DFT results

According to r2SCAN+rVV10, Ni3Sb2Te2 in Cm has a D_calc of 8.19 g/cc, an energy relative to the most stable decomposition products of 57 meV atom⁻¹, a cohesive energy (E_coh) of 3.81 eV atom⁻¹ and a N(EF) of 0.47 per eV per atom.

At the r2SCAN+rVV10 level, Ag2ZnBr2Cl2 in C2, #5 shows a D_calc of 4.69 g/cc, an energy relative to the most stable decomposition products of 58 meV atom⁻¹ and a cohesive energy (E_coh) of 2.75 eV atom⁻¹.

At the r²SCAN level, ScTl in P4/mmm, #123 shows a D_calc of 9.03 g/cc, an energy relative to the most stable decomposition products of -23 meV atom⁻¹, a cohesive energy (E_coh) of 3.41 eV atom⁻¹ and a N(EF) of 0.59 per eV per atom.

According to r²SCAN, spinel MnCr2S4 has a D_calc of 3.69 g/cc, an energy relative to the most stable decomposition products of -27 meV atom⁻¹ and a cohesive energy (E_coh) of 4.25 eV atom⁻¹.

At the r²SCAN level, Mg5CdS6 in C2/m, #12 shows a D_calc of 3.26 g/cc, an energy relative to the most stable decomposition products of 26 meV atom⁻¹ and a cohesive energy (E_coh) of 3.79 eV atom⁻¹.

According to r²SCAN, Y4GeSe3 in I4/mmm, #139 has a D_calc of 5.66 g/cc, an energy relative to the most stable decomposition products of -3 meV atom⁻¹, a cohesive energy (E_coh) of 5.37 eV atom⁻¹ and a N(EF) of 0.33 per eV per atom.

At the r²SCAN level, Cu2GeSeS2 in Imm2, #44 shows a D_calc of 4.91 g/cc, an energy relative to the most stable decomposition products of 2 meV atom⁻¹ and a cohesive energy (E_coh) of 3.73 eV atom⁻¹.

At the r²SCAN level, YTi2Al4 in I4/mmm, #139 shows a D_calc of 3.77 g/cc, an energy relative to the most stable decomposition products of 26 meV atom⁻¹, a cohesive energy (E_coh) of 4.46 eV atom⁻¹ and a N(EF) of 0.61 per eV per atom.

At the r²SCAN level, ScInTe3 in Cmc21 shows a D_calc of 5.24 g/cc, an energy relative to the most stable decomposition products of 16 meV atom⁻¹ and a cohesive energy (E_coh) of 3.58 eV atom⁻¹.

According to r²SCAN, Fe13Si3 in Pm-3m, #221 has a D_calc of 7.43 g/cc, an energy relative to the most stable decomposition products of 17 meV atom⁻¹, a cohesive energy (E_coh) of 4.82 eV atom⁻¹ and a N(EF) of 0.72 per eV per atom.

At the r²SCAN level, Heusler Co2VAl shows a D_calc of 6.96 g/cc, an energy relative to the most stable decomposition products of -82 meV atom⁻¹, a cohesive energy (E_coh) of 4.85 eV atom⁻¹ and a N(EF) of 0.28 per eV per atom.

At the r²SCAN level, Rb2Ag3In in Pmma shows a D_calc of 5.61 g/cc, an energy relative to the most stable decomposition products of 12 meV atom⁻¹, a cohesive energy (E_coh) of 2.15 eV atom⁻¹ and a N(EF) of 0.15 per eV per atom.

At the r2SCAN+rVV10 level, MgTiN2 in R-3m, #166 shows a D_calc of 4.29 g/cc, an energy relative to the most stable decomposition products of -127 meV atom⁻¹ and a cohesive energy (E_coh) of 5.72 eV atom⁻¹.

At the r2SCAN+rVV10 level, Ga2SbSe4 in P4/nnc, #126 shows a D_calc of 5.21 g/cc, an energy relative to the most stable decomposition products of -6 meV atom⁻¹ and a cohesive energy (E_coh) of 3.38 eV atom⁻¹.

According to r2SCAN+rVV10, Pr3InO in Pm-3m has a D_calc of 7.37 g/cc, an energy relative to the most stable decomposition products of -89 meV atom⁻¹ and a N(EF) of 0.45 per eV per atom.

According to vdW-DF3-opt2, Sc2NCl2 in P-3m1, #164 has a D_calc of 3.44 g/cc, an energy relative to the most stable decomposition products of -50 meV atom⁻¹ and a N(EF) of 0.28 per eV per atom.

At the r2SCAN+rVV10 level, NaGdBi in I4/mmm, #139 shows a D_calc of 6.57 g/cc, an energy relative to the most stable decomposition products of 175 meV atom⁻¹, a cohesive energy (E_coh) of 3.23 eV atom⁻¹ and a N(EF) of 0.32 per eV per atom.

At the r2SCAN+rVV10 level, Al2TeS2 in I41md shows a D_calc of 3.24 g/cc, an energy relative to the most stable decomposition products of -8 meV atom⁻¹ and a cohesive energy (E_coh) of 4.25 eV atom⁻¹.

At the r²SCAN level, Ti2V2O7 in P-1, #2 shows a D_calc of 4.51 g/cc, an energy relative to the most stable decomposition products of 12 meV atom⁻¹ and a cohesive energy (E_coh) of 6.52 eV atom⁻¹.

According to r²SCAN, Zr8C3N4 in R-3m, #166 has a D_calc of 6.82 g/cc, an energy relative to the most stable decomposition products of 22 meV atom⁻¹, a cohesive energy (E_coh) of 7.33 eV atom⁻¹ and a N(EF) of 0.19 per eV per atom.

According to r²SCAN, CsCl-type IrGa in Pm-3m has a D_calc of 15.69 g/cc, an energy relative to the most stable decomposition products of 11 meV atom⁻¹, a cohesive energy (E_coh) of 5.41 eV atom⁻¹ and a N(EF) of 0.26 per eV per atom.

According to r2SCAN+rVV10, Ge8Te7S in R3m, #160 has a D_calc of 5.89 g/cc, an energy relative to the most stable decomposition products of 48 meV atom⁻¹ and a cohesive energy (E_coh) of 3.37 eV atom⁻¹.

At the r²SCAN level, L12 MnZn3 in Pm-3m shows a D_calc of 7.53 g/cc, an energy relative to the most stable decomposition products of -17 meV atom⁻¹, a cohesive energy (E_coh) of 2.00 eV atom⁻¹ and a N(EF) of 0.37 per eV per atom.

According to r2SCAN+U, ZnCrP2O7 in P2_1/c, #14 has a D_calc of 3.82 g/cc and an energy relative to the most stable decomposition products of 40 meV atom⁻¹.